{"formula": "MgZnO2 (Pmc21) with 6.25% of the Mg sites occupied by Ga (1.3×10²¹ cm⁻³)", "case": "ordered alloy phase, periodic dopants in the neutral charge state, undoped r2SCAN lattice vectors, spin-orbit effects omitted", "xc": "r2SCAN meta-GGA", "remark": "not checked against measurements", "impurity potential seen by electrons 1.26 eV from EC at a crystal momentum transfer of 0.74 Å⁻¹ (rms matrix element × V_cell) [eV Å³]": 79}